Computed values

dried amorphous SiO2, with strained, exposed Si and 1.4 free OH per nm², intact adsorbed BCl3, coverage 0.69 per nm²; r²SCAN on r²SCAN+rVV10 geometries (remark: one small patch, and a learned potential made the glass; the surface is metastable, as it has a lower form; at best metastable, as a reacted form is lower); vacuum level (VL) shift due to the adsorbate, referenced to the adsorbate-free surface 0.31 eV